A Ga atom (neighbours O at 1.86, 1.90 and 1.90 Å; H at 1.54 Å; nearest metal Ga at 3.16 Å; 1.54 Å from the defect) at an O vacancy with one H 2.3 Å away (charge -1; as H on metal; the missing O was bonded to 1 In and 2 Ga; the metals nearest to the vacant site are Ga at 1.5 Å, Zn at 1.6 Å, Zn at 2.3 Å, Ga at 2.5 Å and Ga at 3.0 Å) in InGaZnO4 in the amorphous phase was studied in LAK ΔSCF on r²SCAN geometries (remark: not checked against measurements; a learned potential made the glass; metals trap two of the electrons, and in HSE06 such forms are almost never as stable as charge +1; without the cell's charged background, about 0.2 eV higher per unit of positive charge), where its Ga 2p chemical shift in binding energy, referenced to the average of all Ga sites in the defect-free film equals 0.16 eV.
An N atom (in C2H6N; bonded to 2 C, and to Ga of the surface) of reacted SiH(NMe2)3 (split into C4H12N2Si (on Ga and O), H (on Ga) and C2H6N (on Ga)) on bare β-Ga2O3(010) (coverage 0.73 per nm²) was studied in r²SCAN on r²SCAN+rVV10 geometries (remark: the surface is metastable, as it has a lower form; other products may be lower), where its ground-state partial charge on N from Bader analysis equals -1.30 e, its QTAIM charge of N in the presence of the core hole, including the hole's charge equals -1.20 e and its Bader electrons gained by the adsorbate upon core-hole creation (overestimates the charge transfer) equals 0.35.
Ti on Zr's site in monoclinic ZrO2 (P21/c) (net spin 2 μB at charge +2 and 1 μB at charge +1) was studied in DD-r²SCAN (remark: the same atoms are lower as another defect; the host itself traps this carrier about as well), where its transition level ε(2+/+) measured from the VBM equals 0.67 eV and its transition level ε(2+/+) measured down from the CBM equals 5.34 eV.
Hf/N-terminated HfN(100) with adsorbed CH3C(CH3)NH was studied in detailed balance with unit sticking on RPBE//rev-vdW-DF2 (remark: the same calculation in rev-vdW-DF2 missed its lab check on binding energies), where its log10 of the desorption rate constant in s⁻¹ at 200 °C equals 9.0, its log10 of the desorption rate constant in s⁻¹ at 300 °C equals 10.5 and its log10 of the desorption rate constant in s⁻¹ at 400 °C equals 11.6.
C2H5 adsorbed on Rh(111) precovered with 9.9 F per nm² (1.01 nm² cell) was studied in RPBE//rev-vdW-DF2 (remark: the same calculation in rev-vdW-DF2 missed its lab check on clean surfaces), where its ΔE_form (ref. CH4(g) and H2(g)) equals 2.08 eV and its ΔE_ads relative to the clean surface (positive = weaker adsorption) equals 0.34 eV.
Within HSE06-D3(BJ)//r²SCAN+rVV10, the reaction Cl* + H* → HCl(g) (recombinative desorption) at two top atoms that face each other across a trough (Al-Cl and Sb-H) on AlSb (110) surface, otherwise clean (lateral cell area of 1.61 nm²) (remark: not checked against measurements) is found to have a net reaction energy to the desorbed, separated products of 1.39 eV.
Within rev-vdW-DF2, an ordered monolayer of the carboxylic acid C7H6O2 (R-COOH → RCOO* + ½ H2, R = phenyl) on bare NiAl(110) (3.46 molecules per nm², 2 per cell) (remark: not checked against measurements) is found to have a monolayer formation energy per molecule from the uncoated substrate and the vapor (negative values favorable) of -1.81 eV, an area-normalised energy of reaction between the uncoated substrate and the vapour (negative when exothermic) of -6.3 eV/nm² and a bare-substrate work function of 4.89 eV.
The reaction CH3* + H* → CH4(g) (recombinative desorption) at two neighbouring rebonded atoms at a step's foot (Ge-CH3 and Ge-H) on otherwise clean, 2×1-reconstructed (001) face of silicon with rebonded steps of type SB (lateral cell area of 4.73 nm²) was studied in rev-vdW-DF2//r²SCAN+rVV10 (remark: not checked against measurements; a structure isn't fully relaxed; the steps were kept buckled, though a level form with spins is lower in some methods), where its pre-desorption reaction energy (to adsorbed products) equals 0.78 eV.
A Zn atom (bonded to 4 O at 1.88 to 2.04 Å) in amorphous In-Ga-Zn oxide (In:Ga:Zn = 1:1:4) (defect-free, quenched sample 5) was studied in r²SCAN with semicore states (remark: such values missed their lab check; a learned potential made the glass), where its ⁶⁷Zn C_Q equals -26.9 MHz.
The removal of one surface atom as H2O(g) on restructured a-Al2O3 with OH groups after adsorption of 1.8 HF molecules per nm² (A = 1.11 nm² per surface cell) was studied in HSE06//r²SCAN+rVV10 (remark: not checked against measurements; a rebuilt layer, which a real surface needn't reach; an upper bound; one patch of a glass that a learned potential made), where its ΔE_rem (minimum over sites found, any ligands supplied by the surface) equals 0.84 eV.
Within r²SCAN + T-matrix and Boltzmann transport, the Mn_Hf defect in monoclinic HfO2 (P2_1/c) (charge state -2, 5 unpaired electrons, free-carrier scattering neglected, defect concentration 1 × 10²⁰ cm⁻³, directionally averaged) (remark: this method missed its lab check on dopants that give free carriers; the defect's scattering is probably a little low; leaves out scattering by the defect's spin or reorientation; the host's anharmonic force constants fit less well than usual) is found to have a decrease in the lattice contribution to the thermal conductivity at room temperature of 12 % and an additional thermal resistivity at room temperature of 11 m K/kW.
Oxygen trapped by the nitrogen vacancy in WN (Pm-3m) (O adjacent to 4 W) was studied in PBEsol on rescaled r²SCAN geometries (remark: not checked against measurements; the lowest interstitial has a host atom off its site, which may take a high barrier to reach; in the undisturbed crystal it would dissolve less, bind to vacancies much more strongly and perhaps move faster), where its interstitial O–vacancy binding energy without zero-point correction (positive = attractive) equals 3.31 eV and its O–vacancy binding energy (relative to interstitial O, positive for attraction, with r2SCAN ZPE correction) equals 3.31 eV.
Within ωB97M-V/SMD//B3LYP-D4, the first transition state in the aqueous cleavage of the Si-O bond of Si(OH)-O at a corner of the cage Si4O6, whose other corners bear H (a cluster model of SiO2) by water (helped by H3PO4) (3 further explicit waters, etchant at 1 mol/L, associative path; at this point: Si-O forms) is found to have a Si(central)–O(leaving) Wiberg index of 0.66, a partial charge on the central Si from IAO population analysis of 1.90 e, an IAO charge on the leaving O of -1.00 e and a bond order (Wiberg) of the nascent Si–O bond of 0.15.
Within r²SCAN ΔSCF on r²SCAN+rVV10 geometries, a surface Al atom (bonded to 3 N, and to C of the adsorbate; level with the adsorbate-free surface's top heavy atom) beside reacted AlEt3 (split into C4H10Al (on Al and N) and C2H5 (on Al)) on bare AlN(10-10) (coverage 1.08 per nm²) (remark: its lab check passed, but had no case like this; other products may be lower) is found to have an Al 2p3/2 chemical shift referenced to the substrate's own Al 2p3/2 line of 0.89 eV, an initial-state component of the Al 2p3/2 binding energy shift with respect to the substrate line of 0.81 eV and a final-state term of ΔEB(Al 2p3/2) relative to the substrate peak of 0.08 eV.
The Ni_i defect in c-In2O3 (+2 charge state with 2 unpaired e⁻, excluding scattering by free carriers) was studied in HSE06 (partly with r²SCAN force constants) + T-matrix and Boltzmann transport (remark: the same calculation in r2SCAN missed its lab check on dopants that give free carriers; the defect's scattering is probably a little low; leaves out scattering by the defect's spin or reorientation), where its defect concentration nd that lowers κL by 10% at room temperature equals 5.9e+19 per cm³.
Within PBEsol ΔSCF on HSE06 geometries, a Hf atom (bonded to 5 O at 1.97 to 2.16 Å; 2.1 Å from the defect's centre; 3.2 Å into the amorphous HfO2 from the SiO2/HfO2 interface nearest the channel's upper face) at an O vacancy (charge 0; 2.9 Å into the amorphous HfO2 from the SiO2/HfO2 interface nearest the channel's upper face) in a stack of HfO2/SiO2 on Si(110) (remark: atoms' shifts narrowly missed their lab check; one small model of the interface; without the defect, a final state kept from drawing electrons into an empty level; a final state kept from drawing electrons into an empty level; the frozen core made Hf's shifts 21% too large in test molecules) is found to have a Hf 4f chemical shift relative to the same atom in the absence of the defect of -0.42 eV, a Hf 4f ΔBE, initial-state part (with defect minus without, same atom) of -0.07 eV and a Hf 4f chemical shift due to final-state effects, relative to the same atom in the defect-free system of -0.35 eV.
Within PBE0-D3(BJ)//ωB97X-D3(BJ), the gas-phase dissociative ionization e⁻ + YCl3(PMe3) → YCl3⁺ + PMe3 + 2 e⁻ (remark: not checked against measurements) is found to have a thermochemical threshold Eth(0 K) of 11.95 eV.
Cleavage along the (10-10) plane of TaN (P-62m) (ε-phase structure, with a stepped cut in a cell of 2.91 × 10.40 Å) was studied in PBEsol on rescaled r²SCAN geometries (remark: not checked against measurements; may be of another magnetic state; may depend on the slab's thickness), where its Griffith work of fracture after relaxation (both fracture surfaces together, lowest-energy structure identified by r2SCAN) equals 6.56 J/m².
Cleavage along a (0001) plane doped with Al at Ru sites in Ru (P6_3/mmc) (Al coverage 7.9 atoms nm⁻² or 1 per 2 primitive 1×1 cells, no net cell charge, cleavage through a 2.13 Å interlayer gap) was studied in PBEsol on rescaled r²SCAN geometries (remark: not checked against measurements; may be of another magnetic state), where its change in rigid work of separation per Al atom relative to the pure crystal equals -0.95 eV, its σ_max of the rigid traction–separation curve (estimated at the r²SCAN peak position) equals 35.2 GPa and its relative change in peak traction compared with the pure crystal, estimated at the r2SCAN peak opening equals -16.3 %.
Within r2SCAN, an In atom (bonded to 5 O; to 6 O without the defect; 2.37 Å from the defect) at an O vacancy (charge +2; the missing O was bonded to 4 In; nearest metals In at 2.2 Å, In at 2.4 Å, In at 2.7 Å, In at 2.8 Å and In at 3.5 Å) in amorphous phase of In-Ga-Zn-O with 10:1:1 cation stoichiometry (remark: not checked against measurements; a learned potential made the glass; without the cell's charged background, about 0.2 eV higher per unit of positive charge; with the core hole its sign may differ) is found to have an initial-state In 1s core-level binding energy shift relative to the In average in the defect-free film of 0.05 eV and a defect-induced initial-state shift in the In 1s binding energy of the same atom of 0.47 eV.
Within HSE06 ΔSCF, a Hf atom (bonded to 6 O at 1.90 to 2.42 Å; 2.1 Å from the defect's centre; 1.5 Å into the monoclinic HfO2 from the interface) at an O vacancy (charge 0; 3.4 Å into the monoclinic HfO2 from the interface) in a stack of monoclinic HfO2(001) on amorphous SiO2 (remark: atoms' shifts narrowly missed their lab check; one small model of the interface; the frozen core made Hf's shifts 21% too large in test molecules) is found to have a ΔEB(Hf 4f) relative to the average inside defect-free monoclinic HfO2 of -0.99 eV.
interfacial Ga in the Cu(111)/N-TaN(0001) coincidence interface (N-terminated TaN, WC structure type) (area per solute 0.66 nm², supercell with 4:3 surface cells, rotation angle 30°, in-plane strains in TaN of -0.6% and -0.6%) was studied in PBEsol (remark: the same calculation in r2SCAN missed its lab check; an idealized interface, with no sites tried inside the TaN; the fracture surfaces are metastable), where its Rice-Wang ΔW_sep per solute, solute retained on the cleaved Cu surface (< 0 embrittling) equals -0.42 eV.
SiC (F-43m) (hydrostatic pressure fixed at 8 GPa) was studied in PBEsol, where its lattice constant a equals 4.310 Å. Experimentally, SiC (fcc, F-43m) at ambient pressure has a = 4.35 Å.
A Ga atom (bonded to 4 O; 3.97 Å from the defect) at an O vacancy (charge 0; the missing O was bonded to 2 In and 2 Ga; nearest metals Ga at 1.0 Å, Ga at 2.2 Å, In at 2.2 Å, In at 2.8 Å and Ga at 3.2 Å) in a-In-Ga-O (cation ratio In:Ga = 1:5) was studied in HSE06 on r²SCAN geometries (remark: such values missed their lab check; a learned potential made the glass), where its nuclear quadrupole coupling constant C_Q of ⁷¹Ga equals 23.5 MHz.